Simulation summary

compound; space group; system; theory; result
orthorhombic Nb₂NiSi₂; Immm, #71; (112)-oriented surface, spin-restricted; DFT (r2SCAN); electron work function 4.6 eV
Ag5SbS4; Cc; wavelength: 355, thickness: 2000, diameter: 50, bias: 3, gap: HSE06, bands: semilocal; HSE06, with r²SCAN's spin-orbit correction; calculated photodiode band gap 1.47 eV
monoclinic Ca₃Nb₂O₈; C2/m, #12; -; r²SCAN+rVV10; total magnetic moment per atom 0.0 Bohr magnetons per atom
trigonal LaMnSbO₆; P-31c, #163; -; DFT (r2SCAN); calculated bandgap energy 3.0 eV
cubic Gd₃AlO; Pm-3m, #221; (221)-oriented surface; DFT (r2SCAN); surface energy σ 1.2 J m-2
tetragonal Ag₂InAlSe₄; I-4, #82; -; r²SCAN+rVV10; calculated bandgap energy 1.0 eV
Mg4HgS5; Cmc21; temperature: 300; Boltzmann equation in the hybrid HSE06; "Tr(κph)/3 at 300 K at the HSE06 level 4.31 W m⁻¹ K⁻¹; HSE06-BTE phonon thermal conductivity at 300 K, minimised over all directions 2.85 W m⁻¹ K⁻¹; max-to-min anisotropy ratio of the phonon thermal conductivity at 300 K from HSE06 BTE calculations 2.17; mean ratio of phonon linewidth to phonon frequency at 300 K from the Boltzmann equation with HSE06 force constants 1.55 %; coherence (tunnelling) conductivity normalised to total κL at 300 K (HSE06 + BTE) 7.01 %"
orthorhombic AgZnGaTe₃; C222₁, #20; (201)-oriented surface; r²SCAN+rVV10; surface energy σ 0.5 J m-2